DFT-PBEsol predicts that TaWCo3Cu [#160] (+0.5% equibiaxial strain in (0001)) has a density of states within about 0.2 eV of the Fermi energy of 1.289 states/eV per atom.
DFT-PBEsol gives YMnSe3 [#194] (remark: doubtful) a density of states within about 0.2 eV of the Fermi energy of 0.224 states/eV per atom and a spin polarization around the Fermi energy of 81.64 %.